## Ni7Pd3 (C2/m), (1 0 0) face, 6.4 Å film
PBEsol+DMFT results
computed band gap: 0.00 eV

## Cu2GeTe4Tl2 (Fmm2)
HISS results
computed band gap: 0.91 eV

## PdSn4 (P4/nbm), (1 0 0) face, 12.9 Å film
HSE06 results
computed band gap: 0.00 eV

## AgIn2PTe2 (I-4m2)
LDA results
computed band gap: 0.00 eV

## Cu3Ge (I4/mmm)
r2SCAN+SOC results
computed band gap: 0.00 eV

## AuSe5Y6 (C2/m), (0 1 0) face, 12.1 Å film
HSE06 results
computed band gap: 0.00 eV

## GeSi3W2 (Immm), (0 1 0) face, 7.9 Å film
PBEsol results
computed band gap: 0.00 eV

## V4Mo (R-3m), (0001) surface, 8.7 Å film
HSE06 results
computed band gap: 0.00 eV

## Cl3RbSn (Amm2), (0 1 0) face, 15.2 Å film
HISS results
remark: doubtful: the cells may differ in a second way, such as a distortion that only some of them made, so their differences needn't come from the stated change
computed band gap: 3.22 eV

## SSeTlY (P63mc), (11-20) face, 4.0 Å film
HISS results
computed band gap: 3.68 eV

## Au2Cu2SbSn (I4mm), (1 0 0) face, 6.2 Å film
HSE06 results
computed band gap: 0.00 eV

## CaInPdPt (F-43m)
rev-vdW-DF2 results
computed band gap: 0.00 eV